We ran optB88-vdW//r2SCAN+rVV10 on an inhibitor layer of (tert-butyl)(dimethylamino)dimethylsilane (bound by SiMe2(tBu)(NMe2) + H* → SiC6H15* + C2H7N) on amorphous HfO$_{2}$ surface bearing 6.7 OH groups per nm² (in-plane cell area 1.19 nm²) (remark: r2SCAN+rVV10 missed its lab check on layers' densities and losses; one patch of a glass that a learned potential made; this layer may not form) and found that its stepwise reaction energy per added molecule for a coverage increase from 0 to 0.8 molecules/nm² is -1.08 eV, its stepwise reaction energy per added molecule for a coverage increase from 0.8 to 1.7 molecules/nm² is -1.38 eV and its stepwise reaction energy per added molecule for a coverage increase from 1.7 to 2.5 molecules/nm² is 0.00 eV.
When an inhibitor layer of benzenethiol (bound by PhSH → C6H5* + S* + ½ H2) on bare Mo(110) slab (in-plane cell area 1.54 nm²) is calculated with optB88-vdW//r2SCAN+rVV10 (remark: r2SCAN+rVV10 missed its lab check on layers' densities and losses; the first product reacted further; this form may be reached only by further steps), the stepwise reaction energy per added molecule for a coverage increase from 0 to 0.7 molecules/nm² is -5.14 eV, the stepwise reaction energy per added molecule for a coverage increase from 0.7 to 1.3 molecules/nm² is -5.10 eV, the stepwise reaction energy per added molecule for a coverage increase from 1.3 to 2 molecules/nm² is -4.17 eV and the stepwise reaction energy per added molecule for a coverage increase from 2 to 2.6 molecules/nm² is -2.96 eV.
When an inhibitor layer of 1-octanethiol (bound by OctSH → C8H17S* + ½ H2) on bare Cu(111) slab (in-plane cell area 1.48 nm²) is calculated with optB88-vdW//r2SCAN+rVV10 (remark: r2SCAN+rVV10 missed its lab check on layers' densities and losses), the stepwise reaction energy per added molecule for a coverage increase from 4 to 4.7 molecules/nm² is -1.51 eV, the stepwise reaction energy per added molecule for a coverage increase from 4.7 to 5.4 molecules/nm² is -1.62 eV, the stepwise reaction energy per added molecule for a coverage increase from 5.4 to 6.1 molecules/nm² is -2.11 eV and the stepwise reaction energy per added molecule for a coverage increase from 6.1 to 6.7 molecules/nm² is 2.77 eV.
When an inhibitor layer of CF3C2H4SH (bound by CF3C2H4SH → C3H4SF3* + ½ H2) on bare Ru(0001) slab (in-plane cell area 1.57 nm²) is calculated with r2SCAN+rVV10 (remark: this method missed its lab check on layers' densities and losses), the stepwise reaction energy per added molecule for a coverage increase from 0 to 0.6 molecules/nm² is -2.68 eV, the stepwise reaction energy per added molecule for a coverage increase from 0.6 to 1.3 molecules/nm² is -2.66 eV, the stepwise reaction energy per added molecule for a coverage increase from 1.3 to 1.9 molecules/nm² is -2.62 eV, the stepwise reaction energy per added molecule for a coverage increase from 1.9 to 2.5 molecules/nm² is -2.68 eV, the stepwise reaction energy per added molecule for a coverage increase from 2.5 to 3.2 molecules/nm² is -2.62 eV and the stepwise reaction energy per added molecule for a coverage increase from 3.2 to 3.8 molecules/nm² is -2.70 eV.
We ran rev-vdW-DF2//r2SCAN+rVV10 on an inhibitor layer of butanoic acid (bound by nPrCOOH + OH* → C4H7O2* + H2O) on model SiOCH: methylated a-SiO$_{2}$, 2.8 Si-CH$_{3}$ nm⁻², 1.4 OH nm⁻² (in-plane cell area 1.45 nm²) (remark: r2SCAN+rVV10 missed its lab check on layers' densities and losses; another form might fill its gaps; one patch of a glass that a learned potential made; the slab may have a lower form) and found that its stepwise reaction energy per added molecule for a coverage increase from 0 to 0.7 molecules/nm² is -0.10 eV and its stepwise reaction energy per added molecule for a coverage increase from 0.7 to 1.4 molecules/nm² is 0.79 eV.
We ran HSE06-D3(BJ)//r2SCAN+rVV10 on an inhibitor layer of FC6H4NH2 (bound by FC6H4NH2 + OH* → C6H5NF* + H2O) on amorphous Al$_{2}$O$_{3}$ surface bearing 7.2 OH groups per nm² (in-plane cell area 1.11 nm²) (remark: r2SCAN+rVV10 missed its lab check on layers' densities and losses; one patch of a glass that a learned potential made; the full layer is unfavourable at 200 °C and 100 Pa; the slab has a lower form) and found that its stepwise reaction energy per added molecule for a coverage increase from 2.7 to 3.6 molecules/nm² is 0.15 eV and its stepwise reaction energy per added molecule for a coverage increase from 3.6 to 4.5 molecules/nm² is 0.54 eV.
We ran r2SCAN+rVV10 on an inhibitor layer of benzaldehyde (bound by benzaldehyde + H* → C7H7O*) on amorphous Si$_{3}$N$_{4}$ with surface densities of 4.3 NH$_{2}$ and 4.3 NH per nm² (in-plane cell area 1.16 nm²) (remark: this method missed its lab check on layers' densities and losses; one patch of a glass that a learned potential made; the slab has a lower form; this layer may not form) and found that its stepwise reaction energy per added molecule for a coverage increase from 0 to 0.9 molecules/nm² is -1.00 eV, its stepwise reaction energy per added molecule for a coverage increase from 0.9 to 1.7 molecules/nm² is -0.92 eV, its stepwise reaction energy per added molecule for a coverage increase from 1.7 to 2.6 molecules/nm² is -0.78 eV, its stepwise reaction energy per added molecule for a coverage increase from 2.6 to 3.4 molecules/nm² is -0.89 eV, its stepwise reaction energy per added molecule for a coverage increase from 3.4 to 4.3 molecules/nm² is -0.84 eV and its stepwise reaction energy per added molecule for a coverage increase from 4.3 to 5.2 molecules/nm² is 0.66 eV.
We ran rev-vdW-DF2//r2SCAN+rVV10 on an inhibitor layer of isopropanol (bound by iPrOH → C3H7O* + ½ H2) on bare W(110) slab (in-plane cell area 1.48 nm²) (remark: r2SCAN+rVV10 missed its lab check on layers' densities and losses) and found that its stepwise reaction energy per added molecule for a coverage increase from 0 to 0.7 molecules/nm² is -1.75 eV, its stepwise reaction energy per added molecule for a coverage increase from 0.7 to 1.3 molecules/nm² is -1.78 eV, its stepwise reaction energy per added molecule for a coverage increase from 1.3 to 2 molecules/nm² is -1.76 eV, its stepwise reaction energy per added molecule for a coverage increase from 2 to 2.7 molecules/nm² is -1.67 eV, its stepwise reaction energy per added molecule for a coverage increase from 2.7 to 3.4 molecules/nm² is -1.40 eV and its stepwise reaction energy per added molecule for a coverage increase from 3.4 to 4 molecules/nm² is -0.97 eV.
When an inhibitor layer of ethanol (bound by EtOH → C2H5O* + ½ H2) on clean TiN(100) (in-plane cell area 1.78 nm²) is calculated with RPBE//r2SCAN+rVV10 (remark: r2SCAN+rVV10 missed its lab check on layers' densities and losses), the stepwise reaction energy per added molecule for a coverage increase from 0 to 0.6 molecules/nm² is -0.57 eV, the stepwise reaction energy per added molecule for a coverage increase from 0.6 to 1.1 molecules/nm² is -0.56 eV, the stepwise reaction energy per added molecule for a coverage increase from 1.1 to 2.2 molecules/nm² is -0.57 eV, the stepwise reaction energy per added molecule for a coverage increase from 3.9 to 4.5 molecules/nm² is -0.62 eV, the stepwise reaction energy per added molecule for a coverage increase from 4.5 to 5.6 molecules/nm² is -0.57 eV and the stepwise reaction energy per added molecule for a coverage increase from 5.6 to 6.2 molecules/nm² is 0.08 eV.
We ran rev-vdW-DF2 on an ordered monolayer of the thiol C12H26S (R-SH → RS* + H*, R = dodecyl, H* on a surface anion) on bare monoclinic WO3(001) (remark: not checked against measurements; a small difference, which magnifies errors; at one density or more, protons moved, so the layer isn't quite the equation's product) and found that its differential reaction energy per molecule from 1.84 to 3.69 molecules/nm² (negative = favorable) is -1.9 eV.
When an inhibitor layer of butylphosphonic acid (bound by BuPO3H2 → PC4H10O3* + H*) on pristine C54-TiSi$_{2}$(001) (in-plane cell area 1.57 nm²) is calculated with RPBE//r2SCAN+rVV10 (remark: r2SCAN+rVV10 missed its lab check on layers' densities and losses; sensitive to the site; the slab has a lower form), the stepwise reaction energy per added molecule for a coverage increase from 3.8 to 4.5 molecules/nm² is 1.82 eV.
We ran BEEF-vdW on rev-vdW-DF2 geometries on an ordered monolayer of the thiol C6H6S (R-SH → RS* + H*, R = phenyl, H* on a surface anion) on clean Cu$_{2}$O(111) surface (remark: not checked against measurements; a non-stoichiometric surface may be more stable; a small difference, which magnifies errors; at one density or more, the molecules pull a cation off the surface, and may etch it; at one density or more, includes a rearrangement of the surface) and found that its differential reaction energy per molecule from 3.23 to 4.84 molecules/nm² (negative = favorable) is -1.0 eV.
When an ordered monolayer of the thiol C18H38S (R-SH → RS* + H*, R = octadecyl, H* on a surface anion) on bare anatase TiO2(101) is calculated with r2SCAN+rVV10 on rev-vdW-DF2 geometries (remark: not checked against measurements; a small difference, which magnifies errors; at one density or more, protons moved, so the layer isn't quite the equation's product), the differential reaction energy per molecule from 2.58 to 3.45 molecules/nm² (negative = favorable) is -2.1 eV.